| compound | space group | theory | remark | result |
|---|---|---|---|---|
| Ga2Al3BN6 | R3, #146 | PET-OMat-S (machine-learned potential) | without LO-TO splitting | maximum zone-center phonon frequency (no LO-TO splitting) 773 cm^-1 |
| titanium palladium silicide (Ti3Pd4Si4) | Immm, #71 | r2SCAN+SOC | - | V/N 15 Å³/atom |